Crystal, System, Functional, Remark, Result
bare β-Ga2O3(010), "ordered monolayer of the phosphonic acid C6H7O3P (R-PO(OH)2 → RPO3H* + H*, R = phenyl, H* on a surface anion), 1.46 molecules per nm², 1 per cell", rev-vdW-DF2, "protons moved, so the layer isn't quite the equation's product", average number of molecule–surface bonds 2 per molecule; average distance from the adsorbate's O to the surface Ga atoms it is bonded to 1.84 Å
bare Ir(111) substrate, "ordered monolayer of the carboxylic acid C3H6O2 (R-COOH → RCOO* + ½ H2, R = ethyl), 5.24 molecules/nm², 1 per cell", rev-vdW-DF2, -, average number of molecule–surface bonds 2 per molecule; average distance from the adsorbate's O to the surface Ir atoms it is bonded to 2.11 Å
clean β-Mo2N (001) surface, "ordered monolayer of the phosphonic acid C6H7O3P (R-PO(OH)2 → RPO3H* + ½ H2, R = phenyl), 3.69 molecules/nm², 2 per cell", rev-vdW-DF2, "r2SCAN+rVV10's magnetism here may be an artefact; protons moved, so the layer isn't quite the equation's product", average number of molecule–surface bonds 3 per molecule; average distance from the adsorbate's O to the surface Mo atoms it is bonded to 2.17 Å
adsorbate-free NiAl(110), "ordered monolayer of the phosphonic acid C6H2F5O3P (R-PO(OH)2 → RPO3H* + ½ H2, R = pentafluorophenyl), 3.46 molecules/nm², 2 per cell", rev-vdW-DF2, -, average number of molecule–surface bonds 2 per molecule; average distance from the adsorbate's O to the surface Al atoms it is bonded to 1.93 Å
"hydroxylated wurtzite ZnO(0001), with 5.6 bridging OH per nm²", "ordered monolayer of the silanetriol C6H8O3Si (O-H* + R-Si(OH)3 → O-Si(OH)2R* + H2O, R = phenyl), 3.7 molecules/nm², 2 per cell", rev-vdW-DF2, "the polar slab has an unscreened field; the silanes aren't cross-linked; protons moved, so the layer isn't quite the equation's product; includes a rearrangement of the surface", average number of molecule–surface bonds 2.5 per molecule; average distance from the adsorbate's Si to the surface O atoms it is bonded to 1.62 Å; average distance from the adsorbate's O to the surface Zn atoms it is bonded to 2.05 Å
"bare tetragonal SrTiO3(001), TiO2-ended", "ordered monolayer of the amine C6H7N (R-NH2 → RNH2*, R = phenyl), 4.95 molecules/nm², 3 per cell", rev-vdW-DF2, not every molecule is bonded to the surface, average number of molecule–surface bonds 0.67 per molecule; average distance from the adsorbate's N to the surface Ti atoms it is bonded to 2.26 Å
bare rutile SnO2(110), "ordered monolayer of the carboxylic acid C7HF5O2 (R-COOH → RCOO* + H*, R = pentafluorophenyl, H* on a surface anion), 1.86 molecules per nm², 2 per cell", rev-vdW-DF2, sensitive to the slab's thickness, average number of molecule–surface bonds 2 per molecule; average distance from the adsorbate's O to the surface Sn atoms it is bonded to 2.19 Å
bare Ag(111) substrate, "ordered monolayer of C6H6O (R-OH → RO* + ½ H2, R = phenyl), 3.97 molecules/nm², 2 per cell", rev-vdW-DF2, -, average number of molecule–surface bonds 3 per molecule; average distance from the adsorbate's O to the surface Ag atoms it is bonded to 2.33 Å; distance from the adsorbed molecule's C to the surface Ag it is bonded to 2.68 Å